interstitial O in non-crystalline InGaZnO4, at a site where it rests at charge 0 as a peroxide ion, with O bonded to Ga at 1.87 Å, Zn at 2.24 Å, and O bonded to Zn at 2.02 Å, Zn at 2.17 Å, In at 2.31 Å, Fermi level at the conduction band minimum, against ½O2; r2SCAN (remark: a learned potential made the glass; not checked against measurements, and a related check on crystals missed; one site in one model); formation energy (charge -2): -0.83 eV
additional H adatom on Al/Ni-terminated NiAl(110) already covered with 14.9 H per nm², slab cell with a surface area of 0.94 nm²; r2SCAN+rVV10//rev-vdW-DF2 (remark: the same calculation in rev-vdW-DF2 missed its lab check on clean surfaces; the layer rearranges into a higher form than its reference, and a lower one may exist); formation energy (against H2(g)): -0.22 eV; change in adsorption energy from the clean surface (positive if weaker): 0.23 eV
Si(CH3)2 adsorbed on Al/Cu-terminated η2-CuAl(001) (axes b < c < a); rev-vdW-DF2 (remark: this method missed its lab check); formation energy (against CH4(g), SiH4(g) and H2(g)): 0.07 eV
SiH3 adsorbed on the Mo(110) surface precovered with 6.2 × 10^14 I atoms/cm², slab cell with a surface area of 1.12 nm²; optB88-vdW//rev-vdW-DF2 (remark: the same calculation in rev-vdW-DF2 missed its lab check on clean surfaces; an adsorbed state may be short-lived); formation energy (against SiH4(g) and H2(g)): -0.70 eV; change in adsorption energy from the clean surface (positive if weaker): 1.25 eV
substitutional nitrogen impurity (N_O) in an amorphous oxide of Ga and Zn in the atomic ratio 1:2, site-averaged, EF at the CBM, relative to ½N2 and ½O2; r2SCAN (remark: a learned potential made the glass; not checked against measurements, and a related check on crystals missed; a single hole may be bound too weakly); formation energy (charge 0): 4.43 eV
CH3CH2O adsorbed on Ir(111) precovered with 1.9 (MeCp) per nm², 1.61 nm² cell; RPBE//rev-vdW-DF2 (remark: the same calculation in rev-vdW-DF2 missed its lab check on clean surfaces); formation energy (against CH4(g), H2O(g) and H2(g)): 2.73 eV
interstitial C near the interface of nitrided SiO2 on 4H-SiC(11-20), 0.9 Å into the 4H-SiC from interface 2, bonded to 1 O at charge +2, bonded to 1 N + 3 Si at charge -2, Fermi level at the VBM of 4H-SiC, against graphite; r2SCAN (remark: one site in one model; not checked against measurements); formation energy (charge +1): 4.33 eV; formation energy (charge 0): 5.03 eV; formation energy (charge -1): 7.41 eV
OOH adsorbed on Rh(111) precovered with 9.9 CO per nm², 1.01 nm² cell; r2SCAN+rVV10//rev-vdW-DF2 (remark: the same calculation in rev-vdW-DF2 missed its lab check on clean surfaces; an adsorbed state may be short-lived; the slab's lower magnetic state isn't used); formation energy (against H2O(g) and H2(g)): 3.43 eV
O vacancy near the interface of HfO2/SiO2 on Si(001) (model 2), 2.8 Å into the amorphous SiO2 from interface 3, the second interface of SiO2 with HfO2, at a site bonded to 2 Si, Fermi level at the VBM of Si, against O2 molecules; r2SCAN (remark: one site in one model; not converged with the cell's size; not checked against measurements); formation energy (charge +2): 7.54 eV
NH2NH adsorbed on the Ru(0001) surface precovered with 2.9 × 10^14 CH2CHCH2/cm², slab cell with a surface area of 1.02 nm²; r2SCAN+rVV10//rev-vdW-DF2 (remark: the same calculation in rev-vdW-DF2 missed its lab check on clean surfaces); formation energy (against NH3(g) and H2(g)): 0.51 eV; change in adsorption energy from the clean surface (positive if weaker): 0.46 eV
Hf(N(CH3)2)2Cp(NH) adsorbed on Hf/N-terminated HfN(100); rev-vdW-DF2 (remark: this method missed its lab check); formation energy (against Hf(s), CH4(g), NH3(g) and H2(g)): 3.60 eV
CH2N(CH2)CH2CH2N on Co/Si-terminated CoSi2(110); optB88-vdW//rev-vdW-DF2 (remark: the same calculation in rev-vdW-DF2 missed its lab check); formation energy (against CH4(g), NH3(g) and H2(g)): 3.20 eV
interstitial O near the interface of amorphous Al2O3 on amorphous InGaZnO4, 4.4 Å into the amorphous InGaZnO4 from interface 1, bonded to 2 O at charge +2, bonded to 2 Ga + 1 Zn at charge -2, Fermi level at the VBM of amorphous InGaZnO4, against O2 molecules; r2SCAN (remark: one site in one model; its depth differs with its charge; not checked against measurements); formation energy (charge +1): 0.61 eV
H interstitial near the SiO2–Si(111) interface, a-SiO2 at 2.0 Å from interface 1, q = +1 with 1 bonded O, q = -1 with 1 bonded Si, Fermi level at EV(Si), against gas-phase H2 molecules; r2SCAN (remark: one site in one model; not checked against measurements); formation energy (charge +1): 0.91 eV
SiH3SiHSiH3 on TaSi2(10-12) with Si termination and an Br precoverage of 7.9 per nm², slab cell with a surface area of 1.53 nm²; optB88-vdW//rev-vdW-DF2 (remark: the same calculation in rev-vdW-DF2 missed its lab check on clean surfaces; the surface itself rearranges; an adsorbed state may be short-lived; the layer has a lower arrangement that the search missed; may include a further rebuilding of the surface); formation energy (against SiH4(g) and H2(g)): 0.51 eV